With r2SCAN+D3(BJ), we obtain for NaMg₂InSe₂S₂ (Fmm2) (remark: doubtful: it includes the strain energy of another functional's geometry) a formation energy of -1.30 eV/atom.

With hybrid DFT (HSE06), we obtain for Li₂TlI₃ (P4̄m2) (at 4 GPa) a computed band gap of 3.21 eV.